Calculations on an O atom (bonded to 2 In and 2 Zn; 2.85 Å from the defect) (the lower in coupling of 2 such) at an O vacancy with one H 2.4 Å away (charge -1; as H on metal; the missing O was bonded to 1 In and 2 Zn; the metals nearest to the vacant site are Zn at 1.5 Å, Zn at 1.6 Å, In at 2.4 Å, Zn at 2.8 Å and Zn at 2.9 Å) in amorphous oxide with a metal composition of In:Ga:Zn = 5:1:6 with HSE06 on r²SCAN geometries (remark: such values missed their lab check; a learned potential made the glass; it may ionize in a larger cell; metals trap two of the electrons, and in HSE06 such forms are almost never as stable as charge +1) yield a NQCC C_Q for ¹⁷O of -3.57 MHz.

Calculations on an O atom (of a hydroxyl; neighbours Zn at 1.95 Å (which has 4 O), Zn at 1.99 Å (4 O), Zn at 2.04 Å (4 O); H at 1.030 Å; 1.03 Å from the defect) at interstitial H (charge +1; as a hydroxyl; nearest metals Zn at 2.4 Å, Zn at 2.6 Å, Zn at 2.6 Å, Zn at 2.6 Å and Zn at 2.7 Å) in amorphous indium zinc oxide with an atomic In:Zn ratio of 1:2 (1 eV smearing, energy calibration from the experimental ZnO peak position) with LAK with a full core hole on r²SCAN geometries (remark: such values missed their lab check; a learned potential made the glass; the structure isn't a minimum in HSE06) yield an O K-edge XANES onset energy at σ = 0.25 Mb of 533.44 eV, an O K-edge XAS centroid (528–548 eV) of 539.90 eV, a position of the 1st of 3 absorption peaks at the O K edge of 535.6 eV, an O K-edge absorption peak energy (2nd of 3 peaks) of 540.2 eV and a position of the 3rd of 3 oxygen K-edge X-ray absorption peaks of 543.3 eV.